HSE06 predicts that Y2CoRh2Ge in C2/m, #12 has a computed energy band gap of 0.0 eV.

EAM (force field) gives Fe6Co3Ni in Amm2, #38 a bulk modulus B0 of 173 GPa.